Calculated properties

ScAlO3 (space group R3c)
functional: DFT-PBEsol
ΔHf: -3.34 eV per atom

LaLuO3 (space group P21/m)
functional: DFT-PBEsol
remark: doubtful: it includes the strain energy of another functional's geometry
ΔHf: -3.52 eV per atom